DFT results

Calculations on chlorine incorporated on the oxygen sublattice in monoclinic ZrO2 (space group P21/c, #14) (charge 0, spin 1/2, on the O site with 3 Zr at a mean 2.09 Å, about C1 symmetry, nucleus: Zr with 6 O at 2.10 to 2.27 Å and 1 Cl at 2.44 Å, with the most spin) with PBEsol on HSE06 geometries (remark: hardly checked against measurements for such a metal; the orbital term is left out, and may be large; the isotropic part lacks core polarization) yield a ⁹¹Zr dipolar hyperfine term T (A∥ = a_iso + 2T) of -8.76 MHz.

Calculations on titanium incorporated on the hafnium sublattice in HfZrO4 (space group Pc, #7) (polar orthorhombic phase, Hf and Zr in alternate (001) planes, charge +2, spin 1, about C1 symmetry, nucleus: Zr with 7 O at 2.10 to 2.23 Å, 2.19 Å from the atom with the most spin) with hybrid DFT (HSE06) (remark: hardly checked against measurements for such a metal; a lower, rearranged state exists; the isotropic part lacks core polarization) yield a ⁹¹Zr dipolar hyperfine term T (A∥ = a_iso + 2T) of 0.27 MHz.